Relaxed structures from a DFT study of an In vacancy near the interface of Al2O3 on As-terminated In0.5Ga0.5As(001)

They can include metastable forms and reference structures, such as a clean host or a free molecule. Learned potentials proposed many of the starting structures, and made any amorphous part.

A periodic cell (Al58As56Ga24H4In23O81, net moment 1 μB), relaxed in r2SCAN:
246
Lattice="11.849 0 0 0 11.7451 0 -0.5169 -0.4714 31.2563" pbc="T T T"
As 0.922 0.733 0.227
As 7.952 2.067 0.244
As 4.137 4.719 0.217
As 8.122 7.726 0.28
As 10.644 4.828 0.411
H 5.248 5.739 0.409
As 0.661 6.505 0.515
As 3.463 9.353 0.646
As 9.608 9.684 0.676
In 11.789 2.746 1.577
In 5.795 8.726 1.562
Ga 2.646 11.474 1.61
In 5.715 2.929 1.689
Ga 8.526 0 1.759
Ga 2.623 5.725 1.914
Ga 9.012 5.929 1.882
In 11.69 8.596 1.951
As 4.086 1.309 3.031
As 10.086 1.368 3.139
As 7.395 4.4 3.135
As 4.187 7.205 3.201
As 7.256 10.17 3.226
As 1.421 4.107 3.3
As 1.385 10.177 3.335
As 10.141 7.236 3.575
Ga 8.666 2.781 4.603
In 5.636 11.658 4.64
Ga 2.786 2.689 4.711
In 5.746 5.74 4.7
Ga 2.819 8.689 4.669
In 11.617 -0.066 4.761
In 11.725 5.563 4.835
Ga 8.657 8.749 4.789
As 7.265 1.368 6.105
As 4.176 4.189 6.165
As 9.976 4.181 6.25
As 1.405 7.237 6.151
As 7.299 7.24 6.201
As 4.098 10.195 6.172
As 10.045 10.178 6.221
As 1.326 1.437 6.273
Ga 3.089 6.007 7.341
Ga 2.723 -0.074 7.644
Ga 8.653 -0.08 7.576
In 5.748 8.775 7.643
In 5.739 2.778 7.728
Ga 8.698 5.806 7.679
In 11.615 8.651 7.707
As 11.455 3.055 7.86
As 10.032 1.425 9.017
As 7.33 4.308 9.12
As 4.163 7.229 9.11
As 1.402 10.153 9.098
As 7.365 10.21 9.124
As 4.004 1.436 9.162
As 10.216 7.021 9.198
In 0.206 5.07 10.234
In 11.671 -0.06 10.523
Ga 8.764 8.646 10.547
In 5.686 -0.08 10.589
Ga 8.71 2.855 10.573
Ga 2.533 3.057 10.555
In 5.701 5.717 10.611
Ga 2.693 8.612 10.571
As 1.287 7.024 11.856
As 1.381 1.406 12.018
As 7.351 1.395 12.014
As 10.162 4.227 11.988
As 7.319 7.229 11.998
As 4.165 10.038 11.968
As 10.092 10.187 11.992
As 4.105 4.257 12.084
Ga 2.788 -0.172 13.298
Ga 8.711 5.713 13.357
In -0.173 8.597 13.397
Ga 8.756 -0.034 13.467
Ga 2.656 5.719 13.457
In -0.208 2.774 13.619
In 5.793 2.841 13.559
In 5.749 8.642 13.584
As 4.129 1.242 14.779
As 9.987 7.147 14.843
As 1.415 10.199 14.773
As 4.001 7.123 14.926
As 7.411 10.266 14.88
As 7.348 4.423 15.023
As 1.382 4.252 15.116
As 10.107 1.314 15.152
Ga 8.786 8.771 16.296
Ga 2.85 8.856 16.27
In 5.62 -0.205 16.361
Ga 2.767 2.53 16.392
Ga 8.694 2.925 16.458
In 5.527 5.715 16.547
In 11.53 5.78 16.466
In -0.088 11.478 16.586
As 0.754 7.966 17.5
As 6.586 7.966 17.501
H 8.412 0.328 17.734
As 4.554 3.514 17.738
As 2.114 0.577 17.764
As 7.306 1.368 17.76
As 10.637 9.449 17.919
As 4.671 9.6 17.861
As 9.985 4.514 18.237
H 1.075 7.67 18.952
Al 3.008 3.961 19.427
O 9.609 -0.24 19.736
O 1.406 4.671 19.746
O 6.88 5.897 19.819
Al -0.169 3.756 19.852
Al 6.92 7.846 19.898
O -0.004 1.968 19.956
Al 8.636 5.711 19.966
Al 1.57 1.058 20.064
Al 7.461 1.749 20.185
O 6.942 9.618 20.18
O 4.519 0.359 20.313
O 8.774 7.487 20.397
Al 10.402 1.057 20.491
O 9.13 2.338 20.516
Al 8.334 10.672 20.509
O 2.743 2.503 20.64
O 3.821 5.167 20.554
Al 5.627 10.826 20.614
O 6.096 2.802 20.705
Al 4.496 1.972 20.757
O 7.128 0.171 20.945
Al 5.476 5.751 20.869
Al 2.13 5.847 21.035
O 5.456 7.519 21.08
O 1.145 -0.112 21.275
O 2.636 7.524 21.407
O 11.145 3.871 21.583
O 8.741 4.963 21.6
O 0.386 6.398 21.595
Al 9.849 8.249 21.653
O -0.303 8.901 21.842
O 9.131 9.874 21.875
Al 9.336 3.328 22.01
Al 4.148 8.322 22.006
O 4.74 10.04 22.011
O 10.5 0.745 22.273
O 6.239 5.136 22.402
Al 1.083 7.859 22.387
Al 0.658 10.41 22.364
O 4.411 2.661 22.495
Al 6.179 3.335 22.458
O 1.984 4.767 22.495
O 7.796 2.558 22.644
Al 0.183 4.996 22.621
Al 2.71 3.201 22.734
Al 7.926 5.905 22.916
O 9.293 7.166 22.985
O 1.936 9.403 23.033
Al 9.74 10.857 23.211
Al 11.412 1.846 23.335
O 1.242 2.419 23.306
Al 4.799 10.979 23.575
O 5.894 0.749 23.743
O 10.102 3.004 23.671
O 4.109 7.721 23.714
O 11.416 10.739 23.814
O 8.477 0.026 24.01
Al 7.476 1.482 24.01
O 3.537 0.516 24.114
O 1.24 7.297 24.087
O 7.096 7.068 24.222
O 6.115 3.155 24.31
O -0.403 5.172 24.312
Al 4.637 1.944 24.429
O 8.314 4.859 24.382
O 6.141 10.012 24.37
O 9.065 9.441 24.526
O 3.223 3.299 24.613
Al 8.817 7.719 24.621
Al 2.587 8.568 24.559
Al 5.4 7.187 24.781
O 3.773 9.969 24.848
Al 9.959 4.297 24.896
O -0.039 1.405 25.02
Al 7.724 10.449 24.961
Al 6.683 4.626 25.108
Al 1.527 2.392 25.209
O 5.122 5.482 25.266
Al 0.827 6.073 25.316
Al -0.13 -0.287 25.398
Al 3.024 -0.298 25.668
O 7.902 1.663 25.805
Al 3.61 4.613 25.806
O 2.487 5.899 25.937
O 1.358 10.739 25.935
O 9.574 6.965 25.96
Al 5.325 9.848 25.989
O 0.982 3.69 26.238
O 2.459 1.302 26.281
O 4.944 1.967 26.258
O 5.334 8.089 26.316
O 2.243 8.436 26.319
O 9.863 3.455 26.444
O 10.317 0.025 26.481
Al 9.535 1.66 26.592
O 7.118 10.252 26.598
Al 6.559 2.322 26.765
O 6.822 4.087 26.755
O 0.308 6.697 26.901
O 4.417 11.107 26.88
Al 10.601 7.534 27.241
O 11.151 9.236 27.267
Al 1.144 9.55 27.341
O 3.518 3.852 27.45
Al 3.504 2.032 27.534
Al 2.154 6.979 27.471
Al 1.103 3.652 27.978
Al 10.628 10.81 27.991
Al 5.213 7.613 28.051
O 3.839 6.521 28.249
Al 9.695 3.701 28.295
Al 7.692 10.012 28.266
O 9.386 1.924 28.364
O 6.904 2.014 28.431
Al 6.759 4.837 28.353
O 6.593 6.572 28.433
O 8.399 8.457 28.392
O 0.468 11.121 28.375
O 1.853 2.126 28.617
Al 4.752 11.212 28.647
O 11.353 4.096 28.688
O 1.686 5.281 28.708
O 1.778 8.438 28.661
O 9.055 11.105 28.727
O 8.468 4.903 28.764
O 10.349 6.748 28.837
O 4.705 9.15 28.788
O 4.456 1.332 28.9
Al 3.617 4.886 28.978
O 6.547 11.167 29.016
Al 8.445 6.849 29.104
Al 8.011 0.801 29.208
O 5.426 4.087 29.222
O 2.977 11.032 29.188
Al 1.552 0.454 29.35
Al -0.082 5.722 29.362
Al 3.06 9.268 29.589
Al 5.674 2.345 29.704
H 9.547 9.402 30.51

A periodic cell (Al58As56Ga24H4In23O81, charge -1, net moment 2 μB), relaxed in r2SCAN:
246
Lattice="11.849 0 0 0 11.7451 0 -0.5169 -0.4714 31.2563" pbc="T T T"
As 0.918 0.738 0.233
As 4.124 4.695 0.22
As 7.945 2.068 0.251
As 8.133 7.729 0.292
As 10.674 4.841 0.426
H 5.233 5.719 0.413
As 0.679 6.527 0.55
As 3.451 9.35 0.653
As 9.626 9.68 0.703
In 11.806 2.751 1.609
In 5.779 8.715 1.592
Ga 2.628 11.465 1.632
In 5.724 2.928 1.724
Ga 8.548 0.001 1.794
Ga 2.615 5.699 1.948
Ga 9.018 5.921 1.894
In 11.678 8.586 2.039
As 4.097 1.286 3.032
As 7.402 4.409 3.141
As 10.088 1.395 3.162
As 4.178 7.186 3.21
As 7.269 10.152 3.231
As 1.428 4.089 3.348
As 1.394 10.18 3.388
As 10.144 7.177 3.628
Ga 2.86 2.697 4.742
Ga 8.693 2.835 4.658
In 5.732 5.721 4.715
Ga 2.791 8.624 4.723
In 5.649 11.64 4.653
In 11.622 -0.017 4.812
Ga 8.677 8.738 4.81
In 11.711 5.484 4.957
As 7.299 1.334 6.083
As 4.189 4.216 6.171
As 1.458 7.144 6.203
As 7.298 7.219 6.187
As 4.115 10.15 6.162
As 10.039 10.203 6.23
As 1.416 1.44 6.307
As 10.042 4.02 6.379
Ga 8.707 -0.017 7.65
In 5.765 2.765 7.648
Ga 8.675 5.698 7.621
In 11.667 8.651 7.615
Ga 2.758 5.622 7.671
In 5.723 8.702 7.672
Ga 2.77 11.618 7.659
As 10.17 1.614 8.769
As 1.296 3.992 8.786
As 4.177 1.294 9.128
As 7.29 4.3 9.121
As 4.108 7.18 9.061
As 10.061 7.167 9.076
As 1.394 10.146 9.096
As 7.364 10.184 9.08
In 11.614 0.039 10.369
Ga 8.758 2.788 10.421
Ga 2.739 2.857 10.431
In -0.156 5.545 10.376
Ga 2.746 8.617 10.531
Ga 8.724 8.703 10.533
In 5.78 -0.153 10.611
In 5.678 5.762 10.582
As 1.391 1.401 11.933
As 1.338 7.1 11.919
As 10.113 10.239 11.936
As 7.397 1.412 11.983
As 4.102 4.239 12.027
As 10.081 4.198 11.985
As 7.319 7.236 11.989
As 4.169 10.042 11.979
Ga 2.773 -0.148 13.259
Ga 8.779 -0.02 13.433
Ga 2.662 5.668 13.448
Ga 8.681 5.706 13.354
In -0.185 8.662 13.391
In -0.167 2.792 13.544
In 5.796 2.844 13.5
In 5.752 8.639 13.573
As 4.136 1.251 14.753
As 9.982 7.16 14.815
As 1.425 10.23 14.771
As 4.003 7.107 14.91
As 7.428 10.275 14.855
As 7.328 4.418 15.017
As 10.139 1.339 15.112
As 1.381 4.241 15.115
Ga 2.853 8.856 16.244
In 5.63 -0.203 16.325
Ga 8.792 8.78 16.277
Ga 2.782 2.522 16.383
Ga 8.7 2.921 16.423
In 11.523 5.795 16.439
In 5.529 5.717 16.545
In -0.085 -0.244 16.574
As 0.755 7.977 17.48
As 6.591 7.974 17.494
H 8.42 0.326 17.721
As 7.317 1.368 17.742
As 4.553 3.516 17.748
As 2.117 0.584 17.769
As 4.676 9.608 17.84
As 10.641 9.462 17.903
As 9.985 4.529 18.229
H 1.077 7.675 18.931
Al 3.004 3.97 19.427
O 9.611 -0.228 19.739
O 1.405 4.684 19.748
Al -0.174 3.771 19.849
O 6.882 5.907 19.82
Al 6.92 7.855 19.891
O -0.006 1.982 19.959
Al 8.64 5.721 19.965
Al 1.569 1.072 20.065
Al 7.465 1.757 20.166
O 6.943 9.627 20.18
O 4.518 0.373 20.319
O 8.774 7.498 20.398
Al 10.403 1.069 20.494
O 9.13 2.349 20.519
Al 8.335 10.682 20.506
O 2.739 2.517 20.646
O 3.821 5.179 20.553
Al 5.627 10.838 20.609
Al 4.499 1.992 20.744
O 6.106 2.811 20.703
O 7.129 0.183 20.935
Al 5.477 5.76 20.868
Al 2.131 5.859 21.034
O 5.456 7.528 21.078
O 1.139 -0.098 21.277
O 2.638 7.536 21.406
O 11.144 3.885 21.582
O 8.741 4.974 21.602
O 0.388 6.41 21.597
Al 9.847 8.259 21.655
O -0.303 8.912 21.842
O 9.13 9.886 21.875
Al 9.337 3.339 22.013
Al 4.151 8.332 22.006
O 4.743 10.05 22.011
O 10.499 0.756 22.276
O 6.239 5.144 22.401
Al 1.085 7.873 22.384
Al 0.655 10.422 22.367
O 4.415 2.675 22.489
Al 6.182 3.342 22.458
O 1.987 4.779 22.495
Al 0.185 5.005 22.623
O 7.8 2.57 22.654
Al 2.712 3.211 22.731
Al 7.924 5.913 22.919
O 9.291 7.177 22.988
O 1.937 9.418 23.032
Al 9.738 10.868 23.213
Al 11.415 1.856 23.337
O 1.242 2.433 23.305
Al 4.8 10.99 23.576
O 5.893 0.761 23.743
O 10.108 3.017 23.674
O 4.11 7.731 23.714
O 11.412 10.745 23.818
O 8.476 0.037 24.015
Al 7.474 1.494 24.019
O 3.538 0.525 24.116
O 1.242 7.313 24.082
O 7.093 7.078 24.224
O 6.114 3.164 24.311
O -0.402 5.186 24.313
Al 4.637 1.955 24.434
O 8.313 4.869 24.387
O 6.142 10.025 24.375
O 9.064 9.45 24.526
O 3.224 3.307 24.613
Al 8.815 7.727 24.625
Al 2.587 8.581 24.562
Al 5.398 7.192 24.785
O 3.774 9.978 24.848
Al 9.962 4.307 24.904
O -0.03 1.406 25.015
Al 7.725 10.458 24.967
Al 6.683 4.63 25.115
Al 1.529 2.397 25.211
O 5.121 5.487 25.27
Al 0.824 6.097 25.313
Al -0.13 -0.282 25.403
Al 3.025 -0.29 25.672
O 7.895 1.67 25.814
Al 3.605 4.619 25.812
O 2.479 5.903 25.937
O 1.359 10.742 25.932
O 9.572 6.974 25.964
Al 5.327 9.854 25.994
O 0.978 3.688 26.242
O 2.461 1.307 26.284
O 4.941 1.979 26.262
O 5.332 8.095 26.319
O 2.245 8.44 26.322
O 10.318 0.038 26.487
O 9.859 3.461 26.45
Al 9.527 1.668 26.606
O 7.122 10.249 26.603
Al 6.554 2.329 26.78
O 6.821 4.094 26.763
O 0.303 6.719 26.888
O 4.42 11.114 26.882
Al 10.595 7.541 27.255
O 11.149 9.246 27.272
Al 1.144 9.556 27.345
Al 3.498 2.039 27.546
O 3.508 3.859 27.456
Al 2.14 6.978 27.482
Al 1.102 3.663 27.982
Al 10.629 10.819 28
Al 5.204 7.617 28.056
Al 9.693 3.706 28.311
O 3.833 6.522 28.25
Al 7.698 10.01 28.273
O 9.38 1.931 28.374
O 6.899 2.016 28.442
Al 6.757 4.85 28.36
O 6.59 6.585 28.439
O 8.418 8.457 28.39
O 0.471 11.131 28.372
O 1.852 2.133 28.619
O 11.353 4.096 28.695
O 1.674 5.298 28.71
O 1.775 8.446 28.663
O 9.053 11.111 28.731
Al 4.75 11.215 28.652
O 8.466 4.911 28.77
O 10.356 6.747 28.848
O 4.697 9.155 28.79
O 4.456 1.337 28.903
Al 3.617 4.889 28.992
O 6.545 11.161 29.016
Al 8.452 6.857 29.128
Al 8 0.801 29.227
O 5.423 4.096 29.221
O 2.974 11.038 29.189
Al 1.55 0.461 29.364
Al -0.096 5.709 29.412
Al 3.053 9.275 29.601
Al 5.669 2.353 29.723
H 9.613 9.383 30.549

A periodic cell (Al58As56Ga24H4In23O81, charge +1), relaxed in r2SCAN:
246
Lattice="11.849 0 0 0 11.7451 0 -0.5169 -0.4714 31.2563" pbc="T T T"
As 0.921 0.716 0.219
As 4.185 4.659 0.21
As 8.132 2.052 0.288
As 8.175 7.74 0.294
H 5.27 5.707 0.409
As 10.688 4.817 0.457
As 0.689 6.503 0.53
As 3.502 9.344 0.655
As 9.681 9.684 0.704
In 5.853 8.742 1.547
In 11.761 2.679 1.605
In 5.897 2.917 1.627
Ga 2.62 11.436 1.599
Ga 8.715 0.006 1.892
Ga 2.658 5.699 1.878
Ga 9.047 5.931 1.897
In 11.733 8.604 1.999
As 4.226 1.284 2.927
As 4.246 7.154 3.143
As 7.485 4.379 3.168
As 7.309 10.177 3.235
As 1.402 4.098 3.288
As 10.329 1.288 3.386
As 1.431 10.179 3.384
As 10.16 7.238 3.59
Ga 3.248 3.041 4.312
Ga 8.796 2.774 4.633
Ga 2.881 8.627 4.6
In 5.79 5.733 4.684
In 5.699 11.655 4.658
Ga 8.707 8.786 4.796
In -0.076 5.626 4.861
In 0.262 -0.02 5.235
As 7.325 1.38 6.097
As 4.106 10.154 6.095
As 4.196 4.23 6.181
As 1.458 7.256 6.153
As 7.3 7.261 6.181
As 10.103 10.243 6.197
As 10.053 4.233 6.301
Ga 2.406 11.527 7.304
As 11.578 2.699 7.502
Ga 2.679 5.686 7.55
Ga 8.682 -0.078 7.574
In 11.58 8.632 7.643
In 5.659 8.708 7.644
In 5.699 2.696 7.676
Ga 8.595 5.774 7.682
As 3.894 1.224 8.897
As 10.056 1.469 9.031
As 1.171 4.197 8.962
As 4.045 7.143 9.039
As 7.221 4.291 9.097
As 9.952 7.221 9.12
As 1.344 10.114 9.064
As 7.284 10.227 9.06
Ga 2.653 2.738 10.421
In 5.588 -0.113 10.49
In 11.622 -0.11 10.5
Ga 8.633 2.877 10.531
Ga 2.701 8.61 10.516
In 5.611 5.743 10.589
In 11.508 5.695 10.551
Ga 8.6 8.745 10.562
As 7.258 1.394 11.929
As 4.109 10.046 11.949
As 1.319 1.381 11.978
As 3.996 4.202 11.968
As 1.295 7.149 11.961
As 7.229 7.236 11.994
As 10.009 10.207 11.991
As 9.996 4.206 12.068
Ga 2.734 -0.163 13.281
Ga 8.664 -0.007 13.435
Ga 2.598 5.647 13.447
Ga 8.58 5.723 13.403
In 5.71 2.839 13.495
In 11.59 8.664 13.457
In 11.619 2.782 13.605
In 5.68 8.653 13.583
As 4.085 1.241 14.761
As 9.909 7.15 14.841
As 1.361 10.243 14.778
As 3.94 7.1 14.886
As 7.348 10.281 14.863
As 7.24 4.409 15.019
As 10.043 1.331 15.111
As 1.329 4.246 15.123
Ga 2.794 8.853 16.23
Ga 8.718 8.783 16.286
In 5.566 -0.199 16.365
Ga 2.739 2.523 16.392
Ga 8.631 2.924 16.448
In 5.458 5.727 16.548
In 11.467 5.792 16.462
In -0.152 -0.236 16.589
As 0.698 7.98 17.469
As 6.535 7.969 17.492
H 8.382 0.318 17.719
As 2.069 0.573 17.747
As 4.526 3.523 17.715
As 7.274 1.356 17.769
As 4.604 9.585 17.827
As 10.578 9.465 17.895
As 9.961 4.505 18.234
H 1.022 7.689 18.921
Al 3.006 3.962 19.432
O 9.612 -0.221 19.732
O 1.405 4.68 19.751
O 6.873 5.912 19.814
Al -0.169 3.767 19.856
Al 6.911 7.859 19.894
O -0.003 1.981 19.957
Al 8.626 5.722 19.969
Al 1.569 1.07 20.057
Al 7.462 1.755 20.2
O 6.939 9.639 20.163
O 4.542 0.355 20.309
O 8.77 7.499 20.395
Al 10.404 1.071 20.496
O 9.13 2.351 20.52
Al 8.346 10.678 20.504
O 2.755 2.491 20.593
O 3.825 5.171 20.552
O 6.088 2.799 20.713
Al 5.655 10.845 20.662
Al 4.49 1.963 20.775
Al 5.475 5.763 20.874
O 7.151 0.178 20.975
Al 2.137 5.851 21.042
O 5.458 7.533 21.083
O 1.153 -0.103 21.269
O 2.646 7.528 21.416
O 11.147 3.885 21.587
O 8.738 4.974 21.601
O 0.395 6.405 21.604
Al 9.856 8.253 21.655
O -0.292 8.908 21.841
O 9.138 9.881 21.872
Al 9.339 3.34 22.016
Al 4.153 8.332 22.019
O 4.758 10.049 22.036
O 10.508 0.759 22.277
O 6.239 5.144 22.404
Al 1.093 7.867 22.393
Al 0.672 10.418 22.36
O 4.402 2.666 22.504
Al 6.176 3.342 22.465
O 1.991 4.774 22.506
Al 0.188 5.004 22.63
O 7.799 2.57 22.651
Al 2.724 3.227 22.807
Al 7.928 5.915 22.921
O 9.305 7.17 22.987
O 1.953 9.413 23.034
Al 9.751 10.864 23.209
Al 11.419 1.854 23.348
O 1.253 2.425 23.337
Al 4.814 10.986 23.599
O 5.907 0.759 23.75
O 10.111 3.016 23.677
O 4.121 7.728 23.726
O 11.429 10.746 23.81
O 8.495 0.034 24.02
Al 7.491 1.489 24.018
O 3.554 0.523 24.14
O 1.25 7.314 24.097
O 7.108 7.082 24.224
O 6.115 3.164 24.317
O -0.386 5.179 24.325
O 8.321 4.868 24.389
O 6.16 10.026 24.391
Al 4.657 1.944 24.456
O 9.082 9.446 24.529
O 3.241 3.306 24.643
Al 8.834 7.724 24.624
Al 2.6 8.579 24.566
Al 5.416 7.195 24.791
Al 9.969 4.311 24.902
O 3.79 9.973 24.866
O -0.043 1.406 25.037
Al 7.747 10.456 24.978
Al 6.696 4.624 25.122
Al 1.527 2.383 25.242
O 5.141 5.49 25.287
Al 0.837 6.094 25.325
Al -0.121 -0.294 25.398
Al 3.039 -0.297 25.688
O 7.919 1.668 25.818
Al 3.629 4.622 25.828
O 1.371 10.738 25.936
O 2.494 5.898 25.95
O 9.594 6.97 25.965
Al 5.347 9.854 26.008
O 2.476 1.301 26.307
O 4.972 1.966 26.284
O 0.993 3.677 26.271
O 5.356 8.094 26.329
O 2.26 8.437 26.328
O 9.881 3.462 26.448
O 10.329 0.016 26.488
Al 9.564 1.661 26.588
O 7.142 10.257 26.617
Al 6.587 2.32 26.796
O 6.847 4.086 26.77
O 0.324 6.701 26.92
O 4.436 11.11 26.901
Al 10.613 7.54 27.253
O 11.174 9.237 27.276
Al 1.163 9.549 27.346
O 3.543 3.853 27.466
Al 2.174 6.982 27.481
Al 3.529 2.032 27.555
Al 1.123 3.648 28.006
Al 10.653 10.811 27.998
Al 5.238 7.616 28.061
Al 9.719 3.703 28.293
O 3.863 6.523 28.259
Al 7.721 10.015 28.281
O 9.414 1.924 28.362
Al 6.792 4.849 28.36
O 6.624 6.583 28.449
O 8.438 8.463 28.403
O 0.495 11.122 28.38
O 6.936 2.024 28.471
O 1.883 2.127 28.644
O 11.372 4.098 28.711
O 1.711 5.282 28.729
O 1.802 8.442 28.672
O 9.086 11.102 28.746
Al 4.782 11.216 28.666
O 8.499 4.906 28.781
O 4.734 9.153 28.804
O 4.489 1.34 28.926
O 10.375 6.752 28.853
Al 3.646 4.888 28.984
O 6.579 11.175 29.036
Al 8.476 6.856 29.116
Al 8.051 0.799 29.222
O 5.46 4.103 29.231
O 3.006 11.038 29.212
Al 1.576 0.451 29.356
Al -0.055 5.727 29.365
Al 3.086 9.271 29.596
Al 5.696 2.368 29.723
H 9.605 9.433 30.54

A periodic cell (Al58As56Ga24H4In23O81, charge +3), relaxed in r2SCAN:
246
Lattice="11.849 0 0 0 11.7451 0 -0.5169 -0.4714 31.2563" pbc="T T T"
As 0.929 0.704 0.222
As 4.117 4.728 0.218
As 7.902 2.036 0.252
As 8.079 7.677 0.277
As 10.648 4.837 0.374
H 5.231 5.739 0.438
As 0.651 6.513 0.459
As 3.438 9.32 0.647
As 9.578 9.614 0.67
In 11.787 2.746 1.472
In 5.772 8.694 1.54
In 5.627 2.914 1.621
Ga 2.633 11.437 1.603
Ga 8.466 11.675 1.651
Ga 8.992 5.879 1.831
Ga 2.595 5.736 1.883
In 11.666 8.555 1.951
As 10.087 1.306 3.003
As 4.062 1.289 3.05
As 7.314 4.406 3.084
As 4.163 7.194 3.2
As 7.231 10.153 3.209
As 1.41 4.047 3.273
As 1.375 10.141 3.34
As 10.049 7.175 3.592
Ga 8.372 2.512 4.194
In 0.124 5.82 4.619
In 5.66 11.669 4.634
Ga 2.827 2.718 4.725
In 5.664 5.7 4.71
Ga 2.829 8.675 4.689
In 11.572 11.654 4.691
Ga 8.64 8.791 4.787
As 7.339 1.401 6.097
As 7.23 7.272 6.149
As 4.139 4.203 6.186
As 4.099 10.226 6.162
As 10.045 10.197 6.2
As 1.349 1.35 6.265
As 1.494 7.239 6.256
As 11.71 2.966 7.45
Ga 8.763 -0.012 7.59
Ga 2.792 5.678 7.644
In 11.668 8.727 7.644
In 5.756 2.817 7.658
In 5.693 8.792 7.689
Ga 2.769 11.618 7.727
Ga 8.372 6.154 7.957
As 10.275 1.501 8.944
As 1.353 4.156 9.037
As 4.2 1.312 9.129
As 7.346 4.311 9.112
As 4.142 7.175 9.082
As 1.438 10.127 9.14
As 7.392 10.266 9.081
As 10.087 7.301 9.173
Ga 8.834 2.892 10.515
In -0.12 -0.067 10.557
Ga 2.81 2.761 10.566
In 11.623 5.674 10.573
Ga 2.801 8.616 10.582
Ga 8.699 8.816 10.637
In 5.802 -0.116 10.66
In 5.707 5.78 10.65
As 1.418 1.405 12.04
As 7.449 1.453 11.972
As 4.123 4.244 12.05
As 1.383 7.156 11.98
As 7.328 7.281 12.027
As 4.212 10.056 11.999
As 10.117 10.261 12.041
As 10.098 4.237 12.099
Ga 2.831 -0.155 13.327
Ga 8.666 5.755 13.444
Ga 8.79 0.039 13.515
Ga 2.684 5.679 13.501
In -0.166 8.676 13.491
In 5.843 2.858 13.55
In -0.141 2.809 13.661
In 5.769 8.671 13.65
As 4.182 1.263 14.772
As 1.442 10.261 14.803
As 4.018 7.126 14.923
As 9.998 7.183 14.87
As 7.437 10.317 14.893
As 7.33 4.445 15.057
As 10.138 1.369 15.174
As 1.412 4.28 15.155
Ga 8.799 8.814 16.324
Ga 2.864 8.874 16.264
In 5.643 -0.171 16.396
Ga 2.817 2.54 16.404
Ga 8.71 2.967 16.503
In 11.539 5.814 16.505
In -0.069 -0.221 16.626
In 5.519 5.739 16.59
As 0.78 7.997 17.497
As 6.604 7.987 17.493
H 8.435 0.355 17.737
As 4.578 3.538 17.74
As 2.154 0.588 17.756
As 7.325 1.39 17.778
As 4.676 9.606 17.838
As 10.662 9.485 17.931
As 9.996 4.52 18.233
H 1.115 7.718 18.947
Al 3.016 3.955 19.436
O 9.609 -0.247 19.721
O 1.41 4.664 19.74
O 6.871 5.904 19.807
O 0.003 1.955 19.936
Al -0.156 3.742 19.857
Al 6.916 7.852 19.903
Al 8.625 5.717 19.965
Al 1.581 1.054 20.061
Al 7.46 1.756 20.219
O 6.936 9.626 20.17
O 4.53 0.344 20.301
O 8.772 7.49 20.387
Al 10.406 1.048 20.48
O 9.139 2.339 20.502
Al 8.338 10.67 20.507
O 2.754 2.488 20.61
O 3.821 5.162 20.557
Al 5.642 10.83 20.649
O 6.073 2.797 20.706
Al 4.488 1.945 20.784
Al 5.472 5.753 20.869
O 7.139 0.171 20.963
Al 2.127 5.839 21.04
O 5.451 7.522 21.075
O 1.153 -0.127 21.257
O 2.63 7.514 21.414
O 11.148 3.86 21.579
O 8.739 4.96 21.588
O 0.381 6.389 21.596
Al 9.85 8.242 21.651
O -0.303 8.893 21.84
O 9.13 9.866 21.868
Al 9.337 3.325 21.998
Al 4.14 8.316 22.009
O 4.738 10.034 22.019
O 10.501 0.738 22.26
O 6.237 5.135 22.399
Al 1.075 7.846 22.398
Al 0.664 10.401 22.353
O 4.397 2.647 22.508
Al 6.169 3.336 22.457
O 1.976 4.755 22.499
O 7.786 2.549 22.618
Al 0.176 4.991 22.625
Al 2.705 3.201 22.774
Al 7.925 5.9 22.91
O 9.291 7.157 22.979
O 1.933 9.389 23.038
Al 9.745 10.848 23.201
Al 11.403 1.836 23.333
O 1.239 2.397 23.321
Al 4.796 10.968 23.581
O 5.894 0.74 23.733
O 10.091 2.995 23.659
O 4.104 7.713 23.717
O 11.422 10.741 23.804
O 8.482 0.015 24.001
Al 7.481 1.469 23.988
O 3.536 0.504 24.119
O 1.227 7.282 24.106
O 7.096 7.059 24.226
O 6.114 3.148 24.308
O 11.443 5.158 24.321
Al 4.639 1.929 24.422
O 8.311 4.851 24.374
O 6.139 10.003 24.374
O 9.069 9.433 24.528
O 3.219 3.293 24.623
Al 8.816 7.713 24.613
Al 2.583 8.556 24.557
Al 5.401 7.186 24.779
Al 9.95 4.286 24.882
O 3.768 9.957 24.855
O -0.075 1.41 25.035
Al 7.726 10.442 24.957
Al 6.679 4.627 25.097
Al 1.508 2.381 25.216
O 5.118 5.481 25.266
Al 0.821 6.049 25.337
Al -0.137 -0.295 25.389
Al 3.015 -0.311 25.665
O 7.913 1.656 25.788
Al 3.613 4.609 25.799
O 1.347 10.734 25.944
O 2.486 5.893 25.955
O 9.573 6.96 25.959
Al 5.322 9.843 25.988
O 0.982 3.687 26.247
O 2.446 1.29 26.282
O 4.947 1.941 26.253
O 5.334 8.084 26.323
O 2.228 8.429 26.32
O 9.863 3.448 26.433
O 10.313 0.001 26.484
Al 9.553 1.648 26.563
O 7.117 10.256 26.6
Al 6.567 2.313 26.733
O 6.814 4.079 26.746
O 4.403 11.089 26.89
O 0.307 6.653 26.964
Al 10.596 7.532 27.231
O 11.151 9.222 27.276
Al 1.138 9.541 27.341
O 3.535 3.836 27.441
Al 3.514 2.017 27.509
Al 2.181 6.985 27.461
Al 1.1 3.623 27.984
Al 5.225 7.606 28.05
Al 10.625 10.799 27.99
O 9.386 1.912 28.349
Al 9.692 3.693 28.262
Al 6.751 4.809 28.345
O 3.846 6.517 28.259
Al 7.683 10.014 28.264
O 6.906 2.022 28.414
O 6.593 6.546 28.434
O 8.359 8.455 28.429
O 0.466 11.102 28.393
O 1.853 2.109 28.625
Al 4.752 11.2 28.645
O 11.346 4.1 28.678
O 1.709 5.24 28.725
O 1.782 8.424 28.666
O 9.057 11.092 28.746
O 8.461 4.88 28.766
O 10.32 6.751 28.828
O 4.718 9.137 28.812
O 4.445 1.319 28.893
Al 3.616 4.872 28.951
O 6.549 11.181 29.018
Al 8.425 6.822 29.062
Al 8.014 0.799 29.169
O 5.415 4.077 29.241
Al -0.059 5.754 29.239
O 2.985 11.017 29.217
Al 1.564 0.438 29.331
Al 3.067 9.252 29.584
Al 5.666 2.326 29.662
H 9.533 9.317 30.508
